Calculated properties

With DFT-r2SCAN, we obtain for niobium on the tantalum site (NbTa) in CrB-type TaB (on 1 of 14 sublattice sites) a density of states within about 0.4 eV of the Fermi level of 0.201 states/eV per atom.